First-principles data

We ran HSE06@PBE on the (001) facet of Cl1 H4 Rb5 [I4/mmm, tetragonal] (9.3 Å thick) and found that its calculated min. direct gap is 3.465 eV.
We ran HSE06@PBE on rock-salt gallium mononitride and found that its calculated min. direct gap is 3.884 eV. Experimentally, GaN (wurtzite, P63mc) has a band gap of 3.4 eV (at Γ).
We ran hybrid DFT (HSE06) on Hf1 Se4 Zr1 [I4̄m2, tetragonal] (remark: doubtful: the step to a band edge, which was taken from another method's bands, may not hold here) and found that its calculated min. direct gap is 0.646 eV.
When the (112̄0) facet of Mg4 Se3 Te1 [R3m, rhombohedral] (10.8 Å thick) is calculated with hybrid DFT (HSE06), the calculated min. direct gap is 2.987 eV.